SevenNet-0 (machine-learned potential) run on PtTa2Te6 (C2/m, No. 12) (remark: doubtful: it includes the strain energy of another functional's geometry) finished: ΔHf = -0.38 eV per atom
SCAN+rVV10 run on MgAgCu (P4/nmm), Fe substituting for Cu, 1 in 8 finished: density of states N(E) averaged over approximately EF ± 0.4 eV = 0.322 states/eV per atom, spin polarization around the Fermi energy = -15.15 %, net spin magnetisation per cell = 2.793 μB, maximum atom-resolved spin moment = 2.794 μB